Calculated properties

interstitial O in amorphous InGaZnO₄ (cooling rate of 3 × 10¹² K/s), at a site where it rests at charge 0 as a peroxide ion, with O bonded to Ga at 2.04 Å, Zn at 2.13 Å, In at 2.27 Å, and O bonded to In at 2.16 Å, In at 2.20 Å, Fermi level at the conduction band minimum, against ½O2 by DD-PBE0 (remark: a learned potential made the glass; not checked against measurements, and a related check on crystals missed; one site in one model; includes a lasting rearrangement of the glass) -> formation energy (charge 0) 0.59 eV
CHCHCCCHO on the (321) surface of molybdenum by rev-vdW-DF2 (remark: this method missed its lab check) -> formation energy (against CH4(g), H2O(g) and H2(g)) 3.32 eV
NH₂ adsorbed on (0001)-oriented ruthenium after prior adsorption of 1.3 C₅H₅ groups per nm², periodic surface cell of 1.59 square nanometres by optB88-vdW//rev-vdW-DF2 (remark: the same calculation in rev-vdW-DF2 missed its lab check on clean surfaces) -> formation energy (against NH3(g) and H2(g)) -0.69 eV